Computed values

With r²SCAN+rVV10, we obtain for a surface Hf atom (bonded to 4 O, and to 2 F of the adsorbate; 0.8 Å below the adsorbate-free surface's top heavy atom) beside reacted SiF4 (split into F3Si (on Hf and O) and F (on Hf)) on bare monoclinic-phase HfO2 (001) substrate (coverage 0.95 per nm²) (remark: the surface is metastable, as it has a lower form; other products may be lower) a minimum Hf–O bond length of 1.91 Å, a d_max(Hf–O) of 2.13 Å, a closest Hf–F contact distance to the adsorbate of 2.05 Å and a length of the longest hafnium–fluorine bond to the adsorbed species of 2.32 Å.
With rev-vdW-DF2, we obtain for an ordered monolayer of the amine C4H11N (R-NH2 → RNH2*, R = butyl) on bare wurtzite ZnO(10-10) (4.47 molecules per nm², 3 per cell) a N_gauche in the tails of 0 per cell, an average number of bonds anchoring the adsorbate to the surface of 1 per molecule and a mean molecule–substrate nitrogen–zinc bond distance of 2.10 Å.
With PBEsol on HSE06 geometries, we obtain for a defect pair of a substitutional C impurity at the O site and a substitutional C impurity at the O site (C_O–C_O) in alpha-alumina (charge -1, spin 1/2, about C1 symmetry, nucleus: C with 1 C at 1.59 Å and 3 Al at 1.94 to 1.99 Å, part of the defect and with the most spin) an isotropic ¹³C hyperfine coupling constant of 37.6 MHz, a ¹³C anisotropic hyperfine parameter b (A∥ = a + 2b) of 44.4 MHz and a spin density integrated over the atom's Voronoi cell of 0.473 electrons.
With DFT (r2SCAN), we obtain for a defect pair of a substitutional Zn impurity at the In site and a substitutional Zn impurity at the In site (Zn_In–Zn_In) in bixbyite indium oxide (Ia-3) (in its lowest form at each charge) (remark: not checked against measurements) a lowest principal elastic dipole moment at charge 0 (positive sign: defect expands the lattice) of -12.6 eV, a median of the three elastic dipole tensor eigenvalues for the defect with charge 0 (positive when the crystal tends to expand) of -7.1 eV and a P1 in the 0 charge state (elastic dipole principal values ordered P1 ≥ P2 ≥ P3, positive for dilatation of the crystal) of -2.5 eV.
With DFT (r2SCAN), we obtain for an In atom (neighbours O at 2.20, 2.22, 2.29, 2.31 and 2.38 Å; H at 1.90 Å; nearest metal Ga at 3.31 Å; 1.9 Å from the defect) at an O vacancy holding one H (charge +1; as H on metal; the missing O was bonded to 4 In; nearest metals In at 2.2 Å, In at 2.2 Å, In at 2.4 Å, In at 2.6 Å and In at 3.6 Å) in non-crystalline In-Ga oxide of metal composition In:Ga = 2:1 (remark: such values missed their lab check, which had only other elements; a learned potential made the glass) a ¹¹⁵In quadrupolar coupling constant C_Q of -72 MHz and a quadrupole asymmetry parameter η of 0.84.
With r²SCAN+rVV10, we obtain for an isolated S adatom on the bare TaC(100) surface (remark: not checked against measurements) an E_ads (vs. isolated atom, negative = bound) of -4.292 eV.
With DFT (r2SCAN), we obtain for CoSi2 (cobalt disilicide) (Fm-3m) (fluorite-type structure, in shear on (110) along [001], other stresses relaxed) (remark: the structure may change to another form before the highest stress; past the first instability in r2SCAN) a volumetric strain at a shear strain of 28% of 1.0 %, a volumetric strain at a shear strain of 31.5% of 0.9 %, a volumetric strain at a shear strain of 35% of 0.7 %, a volumetric strain at a shear strain of 38.5% of 0.1 % and a volumetric strain at a shear strain of 42% of -5.9 %.
Calculations on a wurtzite Al0.67Sc0.33N(0001) film sandwiched between two W(110) electrodes under short-circuit boundary conditions (8 cation planes thick, ordered alloy with zigzag chains of the rarer cation, bcc W strained to fit the film, abrupt single-domain model, with 1 N added for each outermost cation at its top interface, polarized toward the top interface, at the interface that the polarization points away from) with r²SCAN+rVV10 (remark: not checked against measurements) yield an areal number density of film Sc to electrode W contacts of 15.7 per nm², a length of the shortest contact between scandium in the film and tungsten in the electrode of 2.70 Å and a ⟨d⟩ of Sc(film)–W(electrode) contacts of 3.31 Å.
Calculations on a Ti atom (in C4H11O3Ti; bonded to 3 O, and to 2 O of the surface) of the adsorbed product of the step O-Ti(OEt)3* + H2O → O-Ti(OH)(OEt)2* + EtOH (earlier: Ti(OEt)4 monomer binds at O-H and loses OEt as EtOH) on (001)-oriented anatase TiO2 after surface hydroxylation (4.7 × 10¹⁴ terminal OH groups/cm²) (coverage 0.78 per nm²) with HSE06 ΔSCF on r²SCAN+rVV10 geometries (remark: its lab check passed, but had no case like this; the real surface's full reconstruction is left out; the product may have lower forms; less sure for a transition metal in a compound) yield a Ti 2p3/2 BE shift from the substrate signal of -0.81 eV.
With r²SCAN+rVV10, we obtain for Hf on Mo's site beside an adatom of H in free-standing monolayer 2H-MoSe2 (remark: the same atoms are lower as another defect; not checked against measurements) a formation energy when neutral (from hcp Hf, H2 gas and bcc Mo) of -0.16 eV.
With BEEF-vdW on rev-vdW-DF2 geometries, we obtain for an ordered monolayer of the amine C18H39N (R-NH2 → RNH2*, R = octadecyl) on adsorbate-free Ti(0001) surface (5.39 molecules per nm², 2 per cell) (remark: this kind of calculation missed its lab check; r2SCAN+rVV10's magnetism here may be an artefact; such changes were mostly too negative; without spin, though the layer may be magnetic; its size may be too small, as electrons may leak into the layer) a change in work function after coating (Δφ) of -2.76 eV.
Calculations on the gas-phase oxidative addition of H2S to W(CO)5 to form WH(SH)(CO)5 with transition-state theory with Eckart tunneling on ωB97M-V//ωB97X-D3(BJ) (remark: this method missed its lab check on rates; overstated, as the saddle lies below the reactants; may be far slower at low pressure) yield a log10 of the per-collision reaction probability at 100 °C in the high-pressure limit of -0.4, a log10 of the per-collision reaction probability at 200 °C in the high-pressure limit of -0.9, a log10 of the per-collision reaction probability at 300 °C in the high-pressure limit of -1.3 and a log10 of the per-collision reaction probability at 400 °C in the high-pressure limit of -1.6.
With r²SCAN+rVV10, we obtain for the etch step (*C)Si(OH)3 + H2O(g) + H2O(g) → *CH + H2O(g) + Si(OH)4(g) (H2O breaking the last Si-C back bond, with a second H2O as the proton's relay; once the site has reacted with 2 H2O) on 4H-SiC(0001), with one H on each top Si atom (0.98 nm² cell) (remark: on the hexagonally stacked one of this polytype's two terraces; other bonds change too) a barrier ZPE correction (referenced to the adsorbed initial state) of -0.15 eV and a change in zero-point energy from the separated reactants to the transition state of 0.04 eV.
Calculations on an O atom (bonded to 3 In and 2 Zn; 3.33 Å from the defect) at an O vacancy holding two H (charge 0; as two H on metals; the missing O was bonded to 3 In; nearest metals In at 1.9 Å, In at 2.3 Å, In at 2.4 Å, Zn at 3.2 Å and Zn at 3.3 Å) in non-crystalline In-Zn oxide of metal composition In:Zn = 1:1 with LAK on r²SCAN geometries (remark: such values missed their lab check; a learned potential made the glass; includes a lasting rearrangement of the glass; the sign means little, as η is near 1) yield a C_Q (e²qQ/h) of ¹⁷O of -0.65 MHz.
Calculations on the gas-phase dissociative ionization e⁻ + Hf(NiPr2)(OMe)3 → Hf(OMe)3 + NiPr2⁺ (rearranged) + 2 e⁻ with PBE0-D3(BJ)//ωB97X-D3(BJ) (remark: not checked against measurements) yield a thermodynamic threshold energy at 0 K of 8.45 eV.
Calculations on P on Ca's site in CaF2 (Fm-3m) with DFT (r2SCAN) (remark: this charge state isn't settled) yield a P displacement from the ideal lattice site, charge state +1 of 0.02 Å and a P displacement from the ideal lattice site, charge state 0 of 0.19 Å.
Calculations on Ir(CH2CHCH2)3* + O* → Ir(CH2CHCH2)2(CH2CCH2)* + OH* over Ir(111) at an O precoverage of 5.0 per nm² (1.61 nm² cell) with r²SCAN+rVV10//rev-vdW-DF2 (remark: the same calculation in rev-vdW-DF2 missed its lab check on clean surfaces' barriers) yield a ΔE‡ from the separately adsorbed reactants of 0.97 eV.
Calculations on the surface reaction CHCHCHCHCC(ads) + O(ads) → CCHCHCHCC(ads) + OH(ads) on Rh(100) with harmonic transition-state theory on r²SCAN+rVV10//rev-vdW-DF2 (remark: the same calculation in rev-vdW-DF2 missed its lab check on barriers) yield a 200 °C forward rate constant per site at unit coverages, log10(k/s⁻¹) of 3.2, a 300 °C forward rate constant per site at unit coverages, log10(k/s⁻¹) of 4.8, a 400 °C forward rate constant per site at unit coverages, log10(k/s⁻¹) of 5.9 and a log10(k_rev/s⁻¹) at 300 °C, per site at unit coverages of 3.4.
With hybrid DFT (HSE06), we obtain for Ga on As's site near the interface of Al2O3 on cation-terminated In0.5Ga0.5As(001) (8.0 Å into the In0.5Ga0.5As from interface 1, the upper cation-terminated (001) face of In0.5Ga0.5As against Al2O3, at a site bonded to 2 Ga + 2 In) (remark: one site in one model) a net spin polarization N↑ − N↓ in charge state +1 of 1 μB, a d_min of the Ga atom (bond to Ga, q = +1) of 2.415 Å, an IAO charge of the Ga atom, charge state +1 of -0.08 e and a largest local magnetic moment by Hirshfeld analysis, on Ga, charge state +1 of 0.22 μB.
Calculations on a single Pd atom adsorbed on monolayer 1T-PtS2 with transition-state theory on r²SCAN+rVV10 (remark: this method missed its lab check on barriers; only a scale, as the barrier is under 3 kT) yield an adatom hop rate per path along the easy diffusion direction at 25 °C of 1.1e+11 s⁻¹, an adatom hop rate per path along the easy diffusion direction at 100 °C of 1.7e+11 s⁻¹, an adatom hop rate per path along the easy diffusion direction at 250 °C of 2.8e+11 s⁻¹ and an adatom hop rate per path along the easy diffusion direction at 400 °C of 3.7e+11 s⁻¹.
With ωB97M-V//r²SCAN+rVV10, we obtain for the reaction Zr* + CO(g) → Zr(CO)* at the added Zr atom (originally bonded to 6 F) on β-ZrF4(100) with one added ZrF4 unit (1.54 nm² cell) (remark: not checked against measurements) an energy change on ligand uptake of -0.43 eV.
Calculations on Cu(CH3C(CH2)CH3) adsorbed on Al/Cu-terminated η2-CuAl(001) (axes b < c < a) with rev-vdW-DF2 (remark: this method missed its lab check) yield a formation energy, ΔE_form, using solid Cu, CH4 gas and H2 gas as references of 2.80 eV.
Calculations on the reaction Zn(PMe3)* + PMe3(g) → Zn(PMe3)2* at a top Zn atom (originally bonded to 5 F) on ZnF2(110) facet (1.65 nm² cell) with ωB97M-V//r²SCAN+rVV10 (remark: not checked against measurements; a state may be metastable) yield an energy change on ligand uptake of 0.19 eV.
With rev-vdW-DF2, we obtain for SiH3CH3 adsorbed on Ru/Si-terminated CsCl-type RuSi(110) precovered with 2.1 tmm per nm² (0.97 nm² cell, tmm: trimethylenemethane) (remark: this method missed its lab check on clean surfaces; it may split as it lands) an Ead (negative = bound) of -1.53 eV and a ΔΔE_ads vs. clean surface (positive = weaker binding) of 0.12 eV.
Calculations on a substitutional W impurity at the Ge site (W_Ge) in rutile germanium dioxide (P4_2/mnm) (charge +1, spin 1/2, about D2h symmetry) with r²SCAN on HSE06 geometries yield an integrated spin density summed over all Ge sites of 0.08 electrons, an integrated spin density summed over all O sites of 0.19 electrons and an integrated spin density summed over all W sites of 0.73 electrons.
Calculations on an O atom (neighbours Ga at 1.91 Å (which has 5 O), Ga at 1.92 Å (5 O), Zn at 2.02 Å (5 O); 2.94 Å from the defect) at an O vacancy (charge 0; the missing O was bonded to 2 Ga and 2 Zn; nearest metals Ga at 1.5 Å, Ga at 1.7 Å, Zn at 2.5 Å, Zn at 2.6 Å and Ga at 3.3 Å) in amorphous Ga-Zn oxide (Ga:Zn = 5:1) (1 eV broadening, energy scale calibrated to ZnO's measured peak) with LAK with a full core hole on r²SCAN geometries (remark: such values missed their lab check; a learned potential made the glass) yield an O K-edge XANES onset energy at σ = 0.25 Mb of 531.89 eV, a spectral centroid Ec of the oxygen K-edge absorption in the range 528 to 548 eV of 538.89 eV, a location of the 1st of 3 maxima in the O K-edge absorption cross-section of 534.9 eV, an O K-edge absorption peak energy (2nd of 3 peaks) of 539.7 eV and an oxygen K-edge NEXAFS peak position (3rd peak out of 3) of 542.1 eV.
With ωB97X-D3(BJ), we obtain for the transition structure for formation of BH3 and SiH3Br via gas-phase ligand exchange of BH2Br with SiH4 (singlet path) a r_B–Br (breaking bond) of 2.12 Å, a B-Br Mayer bond order (breaking bond) of 0.75, a r_Si–H (breaking bond) of 1.83 Å, a Si-H Mayer bond order (breaking bond) of 0.32, a length of the developing boron–hydrogen bond of 1.25 Å and a Mayer's bond order for the nascent boron-hydrogen bond of 0.63.
Calculations on diffusion of the interstitial H in bulk fluorite NiSi2 with DFT-PBEsol (remark: not checked against measurements) yield a diffusion barrier of 0.41 eV.
Calculations on one N2 molecule on free-standing pristine graphene with HSE06-D3(BJ) on r²SCAN+rVV10 geometries (remark: r2SCAN+rVV10 missed its lab check on the few such cases measured; bonds of the sheet break open; one such state, which may not be the lowest) yield an energy relative to the free gas when chemisorbed of 6.73 eV.
Calculations on a substitutional K impurity at the Os site (K_Os) in OsAl intermetallic (Pm-3m) with DFT (r2SCAN) (remark: not checked against measurements) yield a heat of solution of potassium (references: bulk K and bulk Os) of 5.50 eV.
Calculations on the etch step (*Si)(*SiH)2SiCl + HF(g) → (*Si)(*SiH)SiClF + *SiH2 (HF breaking the Si-Si chain bond) on Si(110) with a single hydrogen atom chemisorbed on each first-layer silicon atom (1.25 nm² cell) with rev-vdW-DF2//r²SCAN+rVV10 (remark: r2SCAN+rVV10 missed its lab check on barriers) yield an activation energy from the adsorbed state of 2.02 eV, a ΔE‡ measured from the separated reactants of 1.80 eV and an energy barrier for the reverse reaction of 1.52 eV.
With DFT (r2SCAN), we obtain for polar orthorhombic (Pca2_1) Hf0.5Zr0.5O2, Ca on 3.12% of cation sites, compensating O vacancies on 1.56% of O sites, uncompensated O vacancies on 1.56% of O sites (stress-free, one quasi-random Zr16Hf15CaO62 cell, single domain, axis 1 the long one and 3 along the polarization as counted from fluorite) (remark: not checked against measurements) an e33 of -0.95 C/m², an e31 of -1.21 C/m², an e32 of -1.24 C/m², an e15 of -0.06 C/m² and an e24 of 0.79 C/m².